{"compound": "sodium tin iridium oxide (Na2SnIrO6)", "space_group": "P21/c", "method": "DFT (r2SCAN)", "net magnetic moment μ [μB per atom]": 0.00}
{"compound": "MnAs2Te4", "space_group": "R-3m", "method": "r²SCAN+rVV10", "net magnetic moment μ [μB per atom]": 0.00}
{"compound": "yttrium copper aluminum phosphide (YCuAlP)", "space_group": "Pmmn", "method": "r²SCAN+rVV10", "net magnetic moment μ [μB per atom]": 0.00}
{"compound": "barium lead telluride (Ba5Pb2Te4)", "space_group": "R-3m", "method": "DFT (r2SCAN)", "net magnetic moment μ [μB per atom]": 0.00}
{"compound": "vanadium nickel copper silicide (V2NiCuSi2)", "space_group": "Pmn21", "method": "DFT (r2SCAN)", "net magnetic moment μ [μB per atom]": 0.00}
{"compound": "cobalt nickel phosphide (CoNi2P2)", "space_group": "R-3m", "method": "r²SCAN+rVV10", "remark": "the magnetic order is undecided", "net magnetic moment μ [μB per atom]": 0.00}
{"compound": "SrCuSb2O5", "space_group": "P4/mbm", "method": "DFT (r2SCAN)", "net magnetic moment μ [μB per atom]": 0.00}
{"compound": "rhenium cobalt boride (ReCoB)", "space_group": "Pnma", "method": "DFT (r2SCAN)", "net magnetic moment μ [μB per atom]": 0.00}
{"compound": "calcium ruthenium oxide (Ca2RuO5)", "space_group": "P-1", "method": "DFT (r2SCAN)", "remark": "the magnetic order is undecided", "net magnetic moment μ [μB per atom]": 0.25}
{"compound": "zinc beryllium telluride (ZnBe2Te3)", "space_group": "P63/mmc", "method": "r²SCAN+rVV10", "net magnetic moment μ [μB per atom]": 0.00}
{"compound": "iridium silicide (Ir4Si3)", "space_group": "P-3m1", "method": "DFT (r2SCAN)", "net magnetic moment μ [μB per atom]": 0.00}
{"compound": "Sr3Nb2CS4", "space_group": "Cmcm", "method": "DFT (r2SCAN)", "net magnetic moment μ [μB per atom]": 0.00}
{"compound": "titanium tantalum manganese germanide (Ti2TaMn3Ge3)", "space_group": "Amm2", "method": "DFT (PBEsol)", "remark": "the magnetic order is undecided", "net magnetic moment μ [μB per atom]": 0.01}
{"compound": "iridium boride (Ir4B)", "space_group": "P21/m", "method": "DFT (r2SCAN)", "net magnetic moment μ [μB per atom]": 0.00}
{"compound": "Zr9CoPd9Pb8Bi", "space_group": "P31m", "method": "DFT (r2SCAN)", "remark": "the magnetic order is undecided", "net magnetic moment μ [μB per atom]": 0.07}
{"compound": "potassium lead oxide (K2Pb2O3)", "space_group": "I213", "method": "r²SCAN+rVV10", "net magnetic moment μ [μB per atom]": 0.00}